First-principles data

| crystal | symmetry | case | functional | remark | result |
|---|---|---|---|---|---|
| SrCuGa2Al | I-4m2 | (1 0 0) slab, 8.4 Å film | r²SCAN | - | mean nearest-neighbour distance 2.646 Å; distance between the top and bottom atomic planes of the slab 6.598 Å; minimum nearest-neighbour distance 2.425 Å |
| hexagonal delafossite YCuO2 | - | point defect As_O, 1 in 16 | r²SCAN+rVV10 | - | net spin magnetic moment per cell 1 Bohr magnetons; maximum spin magnetic moment on a single atom 0.220 Bohr magnetons |
| Ru2CoNi2Al3 | R3m | (11-20) slab, 8.2 Å film | r²SCAN+rVV10 | - | workfunction 4.91 eV |
| Ta3W2Mo3 | Immm | (1 0 0) slab, 6.4 Å film | HSE | doubtful: it includes the strain energy of another functional's geometry | surface energy 3.91 J m⁻² |
| Al2BNAsP | Cm | - | HSE | - | unit cell dimension a 11.29 Å; unit cell dimension b 3.427 Å; unit-cell edge length c 4.941 Å; density 3.533 g/cm³; mean nearest-neighbour distance 1.860 Å; average P nearest-neighbor distance 2.032 Å |
| MgPt2Ga | P63/mmc | neutral point defect Pt_i, 32-atom cell | HSE | - | density of states within about 0.4 eV of the Fermi energy 0.286 states/eV per atom |
| In5GaP3As3 | Pm | point defect Mg_In (site 2 of 5), 1 in 10 | r²SCAN+rVV10 | - | energy of substitution 0.11 eV |
| Y2RhPd | P4/mmm | - | HISS | - | density of states within about 0.4 eV of the Fermi energy 0.442 states/eV per atom |
| Cs2SnCl3Br | I4mm | (1 0 0) slab, 11.0 Å film | HSE | - | EA 2.10 eV |
| TaMoC2 | P-6 | neutral Ta vacancy (site 2 of 3), 36-atom cell | r²SCAN | - | average nearest-neighbor outward relaxation at the defect site 0.124 Å; maximum host-atom displacement 0.143 Å |
| CsCo2Se2 | I4/mmm | point defect I_Se, 1 in 10 | GGA-PBEsol | - | energy of substitution 1.09 eV |
| NbW4Mo5 | P4/mmm | (1 0 1) slab, 9.3 Å film | HSEsol | - | density of states within about 0.2 eV of the Fermi energy 0.631 states/eV per atom |
| Hf4CrN3 | P63/mmc | point defect Ti_Hf (3-fold site), 12.5% Ti | HSE | - | net spin magnetic moment per cell 6.127 Bohr magnetons; maximum spin magnetic moment on a single atom 3.546 Bohr magnetons |
| Au4Ag3 | Immm | (1 1 0) slab, 11.7 Å film | EAM (force field) | - | surface energy 0.95 J m⁻² |
| CsCaHF2 | P4/mmm | point defect Bi_Ca, 1 in 6 | GGA-PBEsol | - | energy of substitution 6.16 eV |
| MoWVReTe8 | Cm | - | PET-OMat-S (machine-learned potential) | doubtful: it includes the strain energy of another functional's geometry | formation energy referenced to the Imm2 phases of Mo2VReTe8 and W2VReTe8 -0.508 meV/atom |
| La3TiSb5 | P63/mcm | point defect As_Sb (8-fold site), 1 in 20 | optPBE-vdW | - | density of states within about 0.4 eV of the Fermi energy 0.393 states/eV per atom |
| Ca3Mg7Ag4 | C2/m | Al substituting for Mg (site 2 of 4), 1 in 21 | HSE | - | density of states within about 0.4 eV of the Fermi energy 0.445 states/eV per atom |
| Rb2PdO2 | Cmc21 | point defect Ba_Rb (4-fold site), 1 in 12 | GGA-PBEsol | - | net spin magnetic moment per cell 1 Bohr magnetons; maximum spin magnetic moment on a single atom 0.235 Bohr magnetons |
| TiNb | P4/mmm | - | HSE12 | - | theoretical energy gap 0.00 eV |
| BaZn2O3 | Immm | - | GGA-PBEsol | - | theoretical largest Eg near the Fermi energy 1.548 eV; theoretical energy separation between the highest filled and lowest empty states 1.548 eV |
| Rb2WClI5 | I4mm | - | GGA-PBEsol | - | theoretical energy gap 0.00 eV |
| MgCdSTe | Pmc21 | - | r²SCAN | - | theoretical energy gap 1.80 eV |
| IrRh3 | Pm-3m | (111) surface, 6.6 Å film | HSE | - | workfunction 5.00 eV |